Calculated properties

[rev-vdW-DF2] B_i (within the layer) in free-standing single-layer InSe (remark: such values missed their lab check): (2+/+) thermodynamic transition level above the valence band edge = -0.92 eV, (2+/+) thermodynamic transition level below the conduction band edge = 2.38 eV, vacuum-aligned ε(+2/+1) = -7.08 eV
[HSE06] amorphous indium zinc oxide (In:Zn = 1:2 in atomic ratio) with interstitial oxygen, mean value over the sites (remark: a learned potential made the glass; not checked against measurements; it may sooner change its charge at most sites; a lower hop is often missed): lowest single-hop barrier (charge 0, the O-O bond passes to another pair of O) = 1.48 eV
[HSE06 (partly with r2SCAN force constants) + T-matrix and Boltzmann transport] AlN, substitutional Ta impurity at the Al site, q = +1, 1 unpaired spin, defect density 1e20 cm⁻³, without phonon-carrier scattering (remark: the same calculation in r2SCAN missed its lab check on dopants that give free carriers; the defect's scattering is probably a little low; leaves out scattering by the defect's spin or reorientation; from a small supercell, whose images affect the defect strongly; the force constants are rough): lattice thermal conductivity perpendicular to the c axis at 300 K = 98.9 W/(m K), κL ∥ c at 300 K = 107 W/(m K)
[HSE06] HfO2 (Pca21), substitutional Sc impurity at the Hf site adjacent to a substitutional Ta impurity at the Hf site, charge +1, spin 1/2, about C1 symmetry, nucleus: Hf with 7 O at 2.03 to 2.26 Å, 2.24 Å from the atom with the most spin (remark: the electron may be partly the host's own): spin density integrated over the atom's Voronoi cell = -0.010 electrons, Nd↑ − Nd↓ in the atom's PAW sphere = -0.010 electrons
[rev-vdW-DF2] the reaction SiH(CH3)3* → SiH(CH3)2* + CH3* on Mo(110) precovered with 10.7 Si per nm², 1.12 nm² cell (remark: this method missed its lab check on clean surfaces' barriers; the clean surface's value is doubtful; it binds differently on the clean surface): coverage-induced shift of the transition-state energy from its clean-surface value, both relative to the gas phase = 0.52 eV
[HSE06] BN (F-43m), substitutional Be impurity at the B site adjacent to a N monovacancy, charge +1, spin 1/2, about C3v symmetry, nucleus: B with 4 N at 1.55 to 1.57 Å, 2.57 Å from the atom with the most spin, mean of 3 alike, the lower in isotropic coupling's size of 2 such (remark: the sign means little, as η is near 1): boron-11 quadrupole coupling constant (QCC) = 0.33 MHz, η_EFG = 0.93
[HSE06 (relaxed in HSE06) + transition-state theory with r2SCAN prefactors] interstitial O in amorphous Ga-Zn oxide (Ga:Zn = 2:1), mean over sites (remark: a learned potential made the glass; not checked against measurements; it may sooner change its charge at most sites; a lower hop is often missed): log10 of the lowest-barrier hop rate per second, charge 0, O-O bond passing to another pair of O, at 100 °C = -5.7, log10 of the lowest-barrier hop rate per second, charge 0, O-O bond passing to another pair of O, at 250 °C = -0.3, log10 of the lowest-barrier hop rate per second, charge 0, O-O bond passing to another pair of O, at 400 °C = 2.7
[RPBE on r2SCAN geometries] Si2Zr (Cmcm), substitutional Nb impurity at the Si site, most stable of the symmetry-inequivalent sites, chemical-potential limits from the pure elements or the onset of spontaneous vacancies, other compounds neglected (remark: not checked against measurements): solution energy of Nb under Zr-rich conditions, relative to bulk Nb = 0.53 eV, solution energy of Nb under Si-rich conditions, relative to bulk Nb = 1.36 eV
[r²SCAN] amorphous In-Ga oxide (In:Ga = 1:2), O atom (bonded to 1 In and 2 Ga; 3.47 Å from the defect) at an O vacancy (charge +2; the missing O was bonded to 2 In and 1 Ga; nearest metals In at 2.1 Å, Ga at 2.2 Å, In at 2.5 Å, In at 2.9 Å and In at 3.1 Å) (remark: not checked against measurements; a learned potential made the glass; includes a lasting rearrangement of the glass; without the cell's charged background, about 0.2 eV higher per unit of positive charge; with the core hole its sign may differ): initial-state O 1s binding energy relative to the average for oxygen in the defect-free film = 0.75 eV, O 1s binding energy shift in the initial-state approximation, relative to the same atom without the defect = 0.05 eV
[rev-vdW-DF2] the reaction Ir(CH2CHCH2)3* → Ir(CH2CHCH2)2(CH2CCH2)* + H* on Ir(111) precovered with 5.0 CH3C per nm², 1.61 nm² cell (remark: this method missed its lab check on clean surfaces' barriers; the barrier may be too low, as DFT didn't follow the whole path; any barrier to entering the layer is left out): ETS − E(gas-phase reactant) = -0.23 eV
[r²SCAN] a-GaZnO (Ga:Zn = 1:5), O atom (bonded to 4 Zn; 3.17 Å from the defect) at an O vacancy (charge +2; the missing O was bonded to 1 Ga and 2 Zn; nearest metals Zn at 2.2 Å, Zn at 2.3 Å, Ga at 2.7 Å, Ga at 3.1 Å and Zn at 3.3 Å) (remark: not checked against measurements; a learned potential made the glass; includes a lasting rearrangement of the glass; without the cell's charged background, about 0.2 eV higher per unit of positive charge; with the core hole its sign may differ): initial-state O 1s binding energy relative to the average for oxygen in the defect-free film = 0.95 eV, O 1s binding energy shift in the initial-state approximation, relative to the same atom without the defect = 0.28 eV
[rev-vdW-DF2//r2SCAN+rVV10] Cl-covered Ge(001)-2×1, reaction Sn (second layer) + Ge (top layer) → Sn (top layer) + Ge (second layer) (direct exchange between the top two layers; the two bonded atoms swap places directly, with no adatom or vacancy to help), 2.56 nm² cell (remark: not checked against measurements): reaction energy = -0.21 eV